formula	space group	theory	result
CaLa2As2Te	P3m1	r²SCAN+rVV10	theoretical density 5.43 g/cc; decomposition energy (negative if stable) 48 meV per atom; atomization energy per atom 5.03 eV/atom
monoclinic Co$_{3}$ZrO$_{5}$	Cm, #8	r²SCAN+U	theoretical density 5.77 g/cc; decomposition energy (negative if stable) 112 meV per atom